{"formula": "V₆Cr₂Mo₃In", "sg": "No. 71", "xc": "SevenNet-l3i5 (machine-learned potential)", "transverse elastic wave velocity in the polycrystal [km/s]": 2.384, "Debye temperature (elastic) [K]": 331.0}
{"formula": "Ti₃V₅Cr₁₆", "sg": "No. 215", "xc": "MACE-MPA-0 (machine-learned potential)", "transverse elastic wave velocity in the polycrystal [km/s]": 3.197, "Debye temperature (elastic) [K]": 455.0}
{"formula": "ordered TiRu₂Sn₀.₂₅Ge₀.₇₅", "sg": "No. 221", "xc": "PET-MAD-S 1.6 (machine-learned potential)", "transverse elastic wave velocity in the polycrystal [km/s]": 3.531, "Debye temperature (elastic) [K]": 482.0}
{"formula": "Zr₂Ti₄TaMoGe₄", "sg": "No. 107", "xc": "PET-MAD-S 1.6 (machine-learned potential)", "transverse elastic wave velocity in the polycrystal [km/s]": 2.550, "Debye temperature (elastic) [K]": 331.9}
{"formula": "ordered Ga₀.₂Al₀.₈As₀.₄Sb₀.₆", "sg": "No. 119", "xc": "PBEsol", "transverse elastic wave velocity in the polycrystal [km/s]": 2.730, "Debye temperature (elastic) [K]": 303.3}
{"formula": "ordered CdSn₀.₅Ge₀.₅PAs", "sg": "No. 5", "xc": "r2SCAN", "transverse elastic wave velocity in the polycrystal [km/s]": 2.465, "Debye temperature (elastic) [K]": 278.6}
{"formula": "Au₄Li₂Pd", "sg": "No. 71", "xc": "PET-MAD-S 1.6 (machine-learned potential)", "transverse elastic wave velocity in the polycrystal [km/s]": 1.382, "Debye temperature (elastic) [K]": 184.2}
{"formula": "Ni₂PtAg₅", "sg": "No. 65", "xc": "SevenNet-l3i5 (machine-learned potential)", "transverse elastic wave velocity in the polycrystal [km/s]": 1.917, "Debye temperature (elastic) [K]": 255.7}
{"formula": "ordered Mg₀.₂₅Hg₀.₂₅Zn₀.₃₇₅Cd₀.₁₂₅S", "sg": "No. 6", "xc": "MACE-MPA-0 (machine-learned potential)", "transverse elastic wave velocity in the polycrystal [km/s]": 2.096, "Debye temperature (elastic) [K]": 245.2}
{"formula": "TaAgPt₃", "sg": "No. 8", "xc": "r2SCAN", "transverse elastic wave velocity in the polycrystal [km/s]": 2.160, "Debye temperature (elastic) [K]": 287.0}
{"formula": "ordered GaAlTe₁.₅Se₁.₅", "sg": "No. 1", "xc": "PET-OMat-S (machine-learned potential)", "transverse elastic wave velocity in the polycrystal [km/s]": 2.025, "Debye temperature (elastic) [K]": 216.3}
{"formula": "Mg2Zn3SSe4", "sg": "Cm", "xc": "PBEsol", "transverse elastic wave velocity in the polycrystal [km/s]": 2.285, "Debye temperature (elastic) [K]": 267.9}
{"formula": "LiSrP", "sg": "No. 62", "xc": "r2SCAN", "transverse elastic wave velocity in the polycrystal [km/s]": 3.070, "Debye temperature (elastic) [K]": 362.4}
{"formula": "InAlGaP₂As", "sg": "No. 5", "xc": "HSE06", "transverse elastic wave velocity in the polycrystal [km/s]": 3.214, "Debye temperature (elastic) [K]": 374.6}
{"formula": "Cu₄CdSn₃Bi₄", "sg": "No. 215", "xc": "MACE-MPA-0 (machine-learned potential)", "transverse elastic wave velocity in the polycrystal [km/s]": 1.044, "Debye temperature (elastic) [K]": 121.1}
{"formula": "Sc₃AlGe₂Se₂", "sg": "No. 139", "xc": "r2SCAN", "transverse elastic wave velocity in the polycrystal [km/s]": 3.232, "Debye temperature (elastic) [K]": 390.0}